Calculated properties

1. CuRu5Pt2Zn2 [C2]: r²SCAN (remark: doubtful: the cell and its end members may not have kept one structure) enthalpy of mixing ΔH_mix from the C2/c end members Cu3PtZn and Ru3PtZn 95.22 meV atom⁻¹